Calculations on Fm-3m Co(111) on R-3m RbSmS2(0001) with r²SCAN+rVV10 yield a smallest cross-interface atomic separation of 3.32 Å and an interfacial dipole energy of 3.25 eV.
With r²SCAN+rVV10 with HSE06 band edges, we obtain for K2UO4 (001) [I4/mmm] with a SrS (100) [Fm-3m] overlayer a VBM of SrS relative to K2UO4 of 1.35 eV and a CBM of SrS relative to K2UO4 of 1.48 eV.